{"compound": "MgPb2HgSe4", "space_group": "I-42m, no. 121", "method": "evGW0@r2SCAN", "calculated band gap [eV]": 1.42}
{"compound": "CrNbCN", "space_group": "R3m, no. 160", "system": "neutral chromium-on-niobium antisite defect, 28-site supercell", "method": "DFT-r2SCAN", "density of states within about 0.4 eV of the Fermi level [states/eV per atom]": 0.223, "spin polarisation near the Fermi level [%]": -37.15, "net spin moment of the cell [μB]": 19.08, "largest spin moment on one atom [μB]": 2.476}
{"compound": "rocksalt tin selenide", "system": "niobium dopant on a tin site, with 6.25% niobium", "method": "DFT (LDA)", "remark": "doubtful: the moment doesn't fit the electron count, so bands are partly filled on this k-mesh", "calculated gap between filled and empty levels [eV]": 0.000}
{"compound": "Ti3Cu4Ge2", "space_group": "P31m, no. 157", "system": "neutral copper-on-titanium antisite defect, 27-site supercell", "method": "DFT-r2SCAN", "mean outward shift of the defect site's first shell of neighbours [Å]": -0.012, "largest shift of a host atom [Å]": 0.246}
{"compound": "WTi2C2Si", "space_group": "P3m1, no. 156", "system": "neutral silicon vacancy (next to 3 Ti and 3 W), vs. pure elements, 48 atoms/cell", "method": "r2SCAN+D3(BJ)+SOC", "remark": "doubtful: it includes the strain energy of another functional's geometry", "formation energy [eV]": 1.71}
{"compound": "HgZnS2", "space_group": "Pna21, no. 33", "system": "(010) surface, 4.0 Å thick film", "method": "HISS", "calculated smallest direct gap [eV]": 3.513}
{"compound": "MgAg2TiS4", "space_group": "I-4, no. 82", "method": "DFT-PBEsol", "remark": "doubtful", "electron effective mass [m_e]": 1.08}
{"compound": "V8AlGe2", "space_group": "C2/m, no. 12", "system": "(001) surface, 16.8 Å thick film", "method": "DFT-HSE06", "remark": "doubtful: it includes the strain energy of another functional's geometry", "surface energy [J/m2]": 2.68}
{"compound": "La4Sn3PbO4", "space_group": "I4mm, no. 107", "method": "HISS", "remark": "doubtful", "density of states within about 0.4 eV of the Fermi level [states/eV per atom]": 0.182}
{"compound": "Sr-hardystonite (strontium zinc silicate)", "system": "antimony dopant on a zinc site, substitution level 1/4", "method": "DFT-HSE06", "remark": "doubtful: two programs disagree under PBEsol", "substitution energy [eV]": 4.54}
{"compound": "BaSr", "space_group": "I41/amd", "system": "(001) surface, 9.6 Å film", "method": "N12-SX", "density of states within about 0.2 eV of the Fermi level [states/eV per atom]": 1.187}
{"compound": "calcium titanate", "space_group": "R-3, no. 148", "system": "(10-11) surface, 8.7 Å thick film", "method": "PET-OMAD-S (machine-learned potential)", "surface energy [J/m2]": 0.98}
{"compound": "Ca2YAgSe4", "space_group": "P2/m, no. 10", "system": "neutral silver vacancy, vs. pure elements, 32 atoms/cell", "method": "DFT-HSE06", "remark": "doubtful: it includes the strain energy of another functional's geometry", "formation energy [eV]": 1.26}
{"compound": "RbLiSnBr3Cl3", "space_group": "P1, no. 1", "method": "DFT-HSE06", "energy of mixing from RbLiSnCl6 and RbLiSnBr6 in the P312 structure [meV/atom]": 0.612}
{"compound": "SrAc2S2H4", "space_group": "I4/mmm, no. 139", "method": "DFT-HSE06", "calculated widest gap near the Fermi level [eV]": 2.243, "calculated gap between filled and empty levels [eV]": 2.243}
{"compound": "Pt", "space_group": "Fm-3m", "system": "Nb substituting for Pt, 6.25% Nb", "method": "WC", "density of states within about 0.4 eV of the Fermi level [states/eV per atom]": 1.195}
{"compound": "K2B2ZrO6", "space_group": "R-3m", "system": "Sr substituting for K, 1 in 8", "method": "r2SCAN+D3(BJ)-ATM", "substitution energy [eV]": 0.13}
{"compound": "Sc2Ir3Zn", "space_group": "P-3m1", "system": "(11-20) surface, 13.3 Å film", "method": "EV93", "density of states within about 0.2 eV of the Fermi level [states/eV per atom]": 0.535}
{"compound": "Cd3Hg2Se5", "space_group": "Imm2, no. 44", "method": "DFT-PBEsol", "formation energy [eV/atom]": -0.41}
{"compound": "Zr6IrTe2", "space_group": "P31m", "method": "r2SCAN+SOC", "density of states within about 0.4 eV of the Fermi level [states/eV per atom]": 0.631}
{"compound": "MgScPt", "space_group": "P31m", "system": "Ag substituting for Mg, 1 in 9", "method": "DFT-r2SCAN", "lattice constant a [Å]": 7.107, "lattice constant c [Å]": 3.874, "mean distance from the doped site to its 4 nearest neighbours [Å]": 2.777, "change in volume per atom [%]": -0.361}
{"compound": "Mg2C", "space_group": "Fm-3m", "system": "(111) surface, 9.4 Å film", "method": "DFT-HSE06", "calculated band gap [eV]": 1.24}
{"compound": "Zr3Co8Ni", "space_group": "Cm, no. 8", "system": "neutral zirconium-on-cobalt antisite defect (site 1 of 4), 36-site supercell", "method": "DFT-r2SCAN", "density of states within about 0.4 eV of the Fermi level [states/eV per atom]": 0.935, "spin polarisation near the Fermi level [%]": -41.70, "net spin moment of the cell [μB]": 27.06, "largest spin moment on one atom [μB]": 1.671}
{"compound": "Pt4Se3SO16", "space_group": "Imm2, no. 44", "method": "DFT-HSE06", "calculated band gap [eV]": 1.60}
{"compound": "Ge4Si3C", "space_group": "Cm, no. 8", "method": "DFT-r2SCAN", "density of states within about 0.4 eV of the Fermi level [states/eV per atom]": 0.057}
{"compound": "Cu5Zn2Al", "space_group": "I4/mmm", "method": "DFT-HSE06", "calculated band gap [eV]": 0.00}
{"compound": "Ag2Cu7", "space_group": "I4/mmm, no. 139", "system": "(110) surface, 5.8 Å thick film", "method": "DFT (LDA)", "work function [eV]": 4.99}
{"compound": "RuWO5", "space_group": "Pmma, no. 51", "method": "PET-OMAD-S (machine-learned potential)", "volume [Å³/atom]": 12.9}
{"compound": "TiCu2Al", "space_group": "Fm-3m, no. 225", "method": "DFT-PBEsol", "formation energy [eV/atom]": -0.33}
{"compound": "Co5Se8", "space_group": "I-4m2, no. 119", "system": "neutral selenium-on-cobalt antisite defect (4-fold site), 26-site supercell", "method": "mBEEF", "density of states within about 0.4 eV of the Fermi level [states/eV per atom]": 0.407}
{"compound": "Ag2HgSnS3Te", "space_group": "Cm", "system": "neutral Sn vacancy, 32-atom cell", "method": "r2SCAN50", "calculated widest gap near the Fermi level [eV]": 3.406, "calculated gap between filled and empty levels [eV]": 3.406}
{"compound": "CaLa2Ag6", "space_group": "P6/mmm, no. 191", "system": "zirconium dopant on a lanthanum site, substitution level 1/6", "method": "DFT-HSE06", "density of states within about 0.4 eV of the Fermi level [states/eV per atom]": 0.581}